First-principles data

DFT-r2SCAN run on Ni2Cu3 (1 1 0) surface (space group I4/mmm, No. 139), t_film = 3.5 Å (remark: doubtful) finished: E_vac − EF = 4.77 eV
DFT-PBEsol run on hexagonal vanadium disilicide (0001) surface, t_film = 10.6 Å finished: D(E) averaged from about 0.2 eV below to about 0.2 eV above EF = 0.655 states/eV per atom, degree of spin polarisation around EF = -6.76 %, largest on-site spin moment = 0.961 μ_B
DFT-PBEsol run on MoCuAl4 (space group I4/mmm) finished: D(E) averaged from about 0.4 eV below to about 0.4 eV above EF = 0.176 states/eV per atom
SevenNet-0 (machine-learned potential) run on FePtNi (space group P3m1), (11-20) surface, 5.3 Å film finished: surface energy per unit area = 1.71 J/m2
revPBE run on β-nickel monoaluminide (1 1 0) surface, t_film = 12.3 Å (remark: doubtful: it includes the strain energy of another functional's geometry) finished: surface energy per unit area = 1.45 J/m2
PBEsol+D3(BJ) run on PbSiGe2 (11-20) surface (space group R3m, No. 160), t_film = 8.3 Å (remark: doubtful: it includes the strain energy of another functional's geometry) finished: surface energy per unit area = 0.89 J/m2
HSE06@PBE run on YBi3O4Cl4, sheet (remark: doubtful) finished: CBM depth below vacuum = 3.66 eV
rev-vdW-DF2 run on Bi2Se2IBr (space group Pmn21, No. 31) finished: formation energy from the elements = -0.61 eV atom⁻¹
DFT-PBE run on copper gallium ditelluride (CuGaTe2) (space group R-3m, No. 166), substitutional Ag impurity at the Cu site, 1/7 substitution finished: D(E) averaged from about 0.4 eV below to about 0.4 eV above EF = 0.548 states/eV per atom
DFT-PBEsol run on diamond-cubic germanium (1 1 1) surface, hydrogen-terminated film, 9.8 Å thick finished: CBM depth below vacuum = 4.00 eV
DFT-PBEsol run on TaVO5 (0 1 0) surface (space group P21/m, No. 11), t_film = 9.3 Å finished: VBM depth below vacuum = 6.37 eV
rSCAN run on anatase-type ZrO2 (space group I41/amd), (100) surface, 10.1 Å film finished: CBM depth below vacuum = 2.68 eV; vs expt.: ZrO2 (phase not stated): electron affinity = 2.5 eV